Calculated properties

initially bare tetragonal SrTiO3(001), TiO2-ended, after replacing 14.9 O per nm² by S, 1.21 nm² surface cell by r2SCAN+rVV10 (remark: a rebuilt layer, which a real surface needn't reach) => mean net Bader charge before modification, lifted surface Sr atoms bonded to 4 added S atoms 1.62 e, average Bader atomic charge after the modification, for lifted surface Sr bonded to 4 of the added S 1.58 e